aqueous [Ir(SO4)(H2O)5]⁺, octahedral, singlet, ligand bound by 1 sulfuryl O; ligand, in any protonation state: sulfate by B3LYP-D4/C-PCM with no outer waters => d(Ir–O_sulfuryl) 2.038 Å, shortest Ir–O(water) distance 2.059 Å, longest Ir–water bond distance 2.089 Å